DFT results

Formula	Space group	Case	Functional	Remark	Calculated band gap [eV]	experiment
cubic IrRh<sub>3</sub>	Pm-3m, #221	-	r2SCAN	-	0.00	-
monoclinic Br<sub>2</sub>ClI<sub>3</sub>Rb<sub>2</sub>Zr	Cm, #8	-	HSE06	-	2.95	-
D022 NbPd<sub>3</sub>	-	strained +1.8% in shear between [110] and [001]	HSE06	-	0.00	-
Zn3HgSe4	Amm2	-	r²SCANh	-	1.55	-
cubic CaInZn<sub>2</sub>	Fm-3m, #225	-	AM05	-	0.00	-
NbW5Ta2	I4/mmm	-	HSE06	-	0.00	-
tetragonal GaS<sub>4</sub>ScSr	P4/nbm, #125	-	HSE06	-	3.67	-
orthorhombic NSc<sub>2</sub>Ti	Immm, #71	-	SG4	-	0.00	-
CrB-type CaSi	-	-	PBEsol	-	0.00	-
cubic CrSn<sub>4</sub>	Im-3m, #229	-	AM05	-	0.00	-
orthorhombic CrCuO<sub>2</sub>	Cmcm, #63	-	B3PW91	doubtful: the step to a band edge, which was taken from another method's bands, may not hold here	3.48	CrCuO2 (R-3m): band gap = 3.2 eV
rhombohedral AgBiBr<sub>6</sub>Li<sub>2</sub>	R3, #146	with the lattice vectors of Li<sub>2</sub>AgBiCl<sub>6</sub>	DD-RSH-CAM+SOC	-	3.58	-
trigonal CsO<sub>8</sub>P<sub>2</sub>Rb<sub>2</sub>Sc	P-3m1, #164	-	HSE06	-	6.19	-
hexagonal Au<sub>3</sub>Sn	P6<sub>3</sub>/mmc, #194	-	HSE06	-	0.00	-
Ge2P2Te5	P-3m1	-	rVV10	-	0.18	-
tetragonal Ge<sub>2</sub>Ti<sub>2</sub>VZr	P-4m2, #115	-1.5% biaxial strain parallel to (001), zero out-of-plane strain	HSEsol	-	0.00	-